PdSi2 (#225)
functional: RPA@r2SCAN
formation energy from the elements: -0.1 eV atom⁻¹